- MnPt3 (I4/mmm): DFT-r2SCAN sizes of spin moments (with spin-orbit coupling, Mn) 4.02 μB
- orthorhombic YRh4Ge2 (Pnma): DFT-r2SCAN resistivity times mean free path along worst axis 57.3 ×10⁻¹⁶ Ω m²
- Y4PS3 (I4/mmm): DFT-r2SCAN daylight through a 10 nm film 87 %, width of hyperbolic range 0.00 eV, mean interband ε2 from 800 to 2500 nm 7.5
- hexagonal Ti6PdAs2 (P-62m): DFT-r2SCAN unscreened plasma energy of free electrons 3.10 eV, least unscreened plasma energy over polarisations 2.08 eV, lowest plasmon 9.68 eV, plasmonic quality −ε1/ε2 at 633 nm 0.12, sunlight absorbed by an opaque piece 41 %, daylight through a 10 nm film 23 %
- monoclinic CaCe2Br6 (C2/m): r²SCAN+rVV10 hole mass within layers 4.5 m_e, hole density of states mass 3.1 m_e, effective density of valence states at 300 K 1.4e+20 per cm³, distance to the next valence band of its spin 0.04 eV
- tetragonal KNa2CuO2 (I4mm): DFT-r2SCAN electrons per atom (filled shells, K 3p) 6.0, band centre from the valence band top (filled shells, K 3p) -14.55 eV, electrons per atom (filled shells, Cu 3d) 9.5, band centre from the valence band top (filled shells, Cu 3d) -1.77 eV, electrons per atom (filled shells, O 2p) 5.3, band centre from the valence band top (filled shells, O 2p) -2.46 eV
- monoclinic C12H12CoN4O4 (C2/c): r²SCAN+rVV10 field gradient Vzz (Co) 9.64 ×10²¹ V/m², field gradient's asymmetry (Co) 0.98, quadrupole coupling size (Co) 97.9 MHz, highest NQR line (Co) 18.8 MHz
- Hf2SbTe2 (R-3m): r²SCAN+rVV10 mean Bader charge (Hf) 1.67 e, mean Bader charge (Sb) -1.55 e, mean Bader charge (Te) -0.89 e
- SrCuInP2 (C2/m): DFT-r2SCAN bulk over shear modulus 2.52, longitudinal sound speed 3.93 km/s, transverse sound speed 2.00 km/s, mean sound speed 2.25 km/s, Debye temperature 231 K, minimum lattice thermal conductivity 0.53 W/(m K)
- rhombohedral ordered Ba0.5Sr0.5Cl2 (R-3m): DFT-HSE06 theoretical band gap 6.71 eV
- monoclinic K2Cd2TeO6 (C2/m): DFT-r2SCAN theoretical least direct gap with spin-orbit coupling 2.36 eV
- triclinic Ag5Al3 (P-1): DFT-r2SCAN states at the Fermi level per eV per atom of its element (Ag 4d) 0.045, states at the Fermi level per eV per atom of its element (Al 3p) 0.33
- CsTlAg2Cl4 (I222): r²SCAN+rVV10 distance to the next valence band 0.62 eV
- trigonal CsRbCeBr6 (P-31c): r²SCAN+rVV10 shifted to the HSE06 gap theoretical onset above band gap 0.19 eV, onset of direct absorption at 10 per μm 2.86 eV, direct absorption at 589 nm 0.00 per μm, efficiency of an ideal solar cell 0.5 μm thick by direct absorption 6.6 %
- La8CoNiIr2 (Cmmm): DFT-r2SCAN electrons per atom (filled shells, Ni 3d) 8.8, band centre from the Fermi level (filled shells, Ni 3d) -2.30 eV, electrons per atom (filled shells, Ir 5d) 7.9, band centre from the Fermi level (filled shells, Ir 5d) -3.02 eV
- monoclinic KAgCoCl5 (C2/c): r²SCAN+U+rVV10 field gradient Vzz (K) 1.35 ×10²¹ V/m², field gradient's asymmetry (K) 0.07, quadrupole coupling size (K) 1.97 MHz, highest NQR line (K) 0.985 MHz, field gradient Vzz (Ag) -7.41 ×10²¹ V/m², field gradient's asymmetry (Ag) 0.51